Formula, Space group, Case, Method, Remark, Transverse orbital magnetoresistance ratio averaged over three axes for field times mean free path of 100 T nm [%], Transverse orbital magnetoresistance ratio averaged over three axes for field times mean free path of 1000 T nm [%], "Longitudinal Lorentz-force magnetoresistance Δρ/ρ0 (three-axis mean, B × mean free path = 100 T nm) [%]", "Longitudinal Lorentz-force magnetoresistance Δρ/ρ0 (three-axis mean, B × mean free path = 1000 T nm) [%]"
HgTaS2, R-3m, r2SCAN structure, HSE06 + Boltzmann transport with a constant mean free path, "not checked against measurements; without dispersion, so weakly bound layers or chains may lie too far apart; the lattice has imaginary phonons at 295 K in one or more functionals", 0.54, 29, 0.31, 17
Nb2B3, Cmcm, "r2SCAN structure, axes c < a < b", r2SCAN + Boltzmann transport with a constant mean free path, not checked against measurements, 2.1, 50, 1.0, 19
TaRhGe, Pnma, "r2SCAN structure, axes b < a < c", HSE06 + Boltzmann transport with a constant mean free path, not checked against measurements, 3.3, 140, 1.1, 23
Y2Ni2In, Cmmm, "r2SCAN structure, axes c < a < b", LAK + Boltzmann transport with a constant mean free path, not checked against measurements, 1.9, 49, 0.76, 15
CaCu2Si2, I4/mmm, r2SCAN structure, LAK + Boltzmann transport with a constant mean free path, not checked against measurements, 0.47, 19, 0.19, 9.1
Cs5Hg19, I4/m, r2SCAN structure, r2SCAN + Boltzmann transport with a constant mean free path, not checked against measurements, 6.2, 95, 2.3, 27
CsTe2O6, Fd-3m, r2SCAN structure, LAK + Boltzmann transport with a constant mean free path, "not checked against measurements; its Fermi surface is small, so slight doping could change this greatly", 9.6, 310, 1.1, 10
CsCl-type MgTl, -, r2SCAN structure, r2SCAN + SOC + Boltzmann transport with a constant mean free path, not checked against measurements, 1.5, 37, 0.62, 12
Ba2Pd5Ge4, Cmce, "r2SCAN structure, axes c < a < b", r2SCAN + SOC + Boltzmann transport with a constant mean free path, not checked against measurements, 3.2, 65, 1.1, 16
B82-Zr2Al, -, r2SCAN structure, HSE06 + Boltzmann transport with a constant mean free path, not checked against measurements, 0.83, 30, 0.23, 8.0
Ta2N, P-3m1, r2SCAN structure, PBEsol + Boltzmann transport with a constant mean free path, not checked against measurements, 1.4, 31, 0.66, 15
BaZnGe, P63/mmc, r2SCAN structure, PBEsol + Boltzmann transport with a constant mean free path, not checked against measurements, 1.5, 56, 0.16, 4.3
Y3Tl5, Cmcm, "r2SCAN structure, axes b < a < c", r2SCAN + Boltzmann transport with a constant mean free path, not checked against measurements, 4.8, 80, 2.0, 24
MoNiP, P-62m, r2SCAN structure, r2SCAN + Boltzmann transport with a constant mean free path, not checked against measurements, 0.80, 23, 0.25, 5.2
YRhGe, Pnma, "r2SCAN structure, axes b < a < c", HSE06 + Boltzmann transport with a constant mean free path, not checked against measurements, 0.60, 24, 0.30, 11
MgHg2, I4/mmm, r2SCAN structure, PBEsol + Boltzmann transport with a constant mean free path, not checked against measurements, 1.9, 44, 1.1, 19
LaPdTl, P-62m, r2SCAN structure, LAK + Boltzmann transport with a constant mean free path, not checked against measurements, 2.2, 52, 1.1, 21
B2 NiAl, Pm-3m, r2SCAN structure, PBEsol + Boltzmann transport with a constant mean free path, not checked against measurements, 0.45, 12, 0.11, 4.8
YPt2Sn, P63/mmc, r2SCAN structure, LAK + Boltzmann transport with a constant mean free path, not checked against measurements, 1.3, 34, 0.92, 25
LaIr2Ge2, P4/nmm, r2SCAN structure, LAK + Boltzmann transport with a constant mean free path, not checked against measurements, 0.88, 39, 0.26, 5.5
1T-PtTe2, -, r2SCAN structure, r2SCAN + Boltzmann transport with a constant mean free path, "not checked against measurements; without dispersion, so weakly bound layers or chains may lie too far apart", 1.9, 65, 1.5, 50
NbPS, Immm, "r2SCAN structure, axes a < b < c", HSE06 + Boltzmann transport with a constant mean free path, not checked against measurements, 1.3, 46, 0.33, 9.3
LaNiZn, P-62m, r2SCAN structure, LAK + Boltzmann transport with a constant mean free path, not checked against measurements, 2.9, 56, 1.7, 26
CrB-type SrSi, Cmcm, "r2SCAN structure, axes c < a < b", r2SCAN + Boltzmann transport with a constant mean free path, not checked against measurements, 1.1, 57, 0.30, 7.8
ScCd3, P63/mmc, r2SCAN structure, LAK + Boltzmann transport with a constant mean free path, not checked against measurements, 1.7, 57, 0.57, 14
LaPd2Ga3, P6/mmm, r2SCAN structure, PBEsol + Boltzmann transport with a constant mean free path, not checked against measurements, 3.4, 61, 1.4, 18
Rh3Te8, R-3, r2SCAN structure, PBEsol + Boltzmann transport with a constant mean free path, "not checked against measurements; without dispersion, so weakly bound layers or chains may lie too far apart", 0.65, 25, 0.48, 11
Cu2Cd Laves phase, P63/mmc, r2SCAN structure, r2SCAN + SOC + Boltzmann transport with a constant mean free path, not checked against measurements, 4.7, 76, 2.4, 32
BaCu, P63/mmc, r2SCAN structure, PBEsol + Boltzmann transport with a constant mean free path, "not checked against measurements; without dispersion, so weakly bound layers or chains may lie too far apart", 4.0, 82, 1.9, 26
HfNiAl, P-62m, r2SCAN structure, LAK + Boltzmann transport with a constant mean free path, not checked against measurements, 1.2, 37, 0.48, 11
PtPb3Bi, P42/mnm, r2SCAN structure, r2SCAN + SOC + Boltzmann transport with a constant mean free path, "not checked against measurements; without dispersion, so weakly bound layers or chains may lie too far apart", 4.2, 84, 1.7, 23
B2 TiRh, Pm-3m, r2SCAN structure, r2SCAN + SOC + Boltzmann transport with a constant mean free path, not checked against measurements; the lattice has imaginary phonons at 295 K in one or more functionals, 0.68, 22, 0.26, 8.7